{"formula": "rhombohedral BaSrHf2O6", "sg": "R3", "case": "at 10 GPa", "xc": "r²SCAN", "remark": "without LO-TO splitting", "highest-frequency Γ mode without LO–TO splitting [1/cm]": 725}